compound & symmetry & theory & shear modulus [GPa] & Young's modulus [GPa] \\
\hline
Hf7SiO16 & F-43m & DFT-r2SCAN & 71 & 193 \\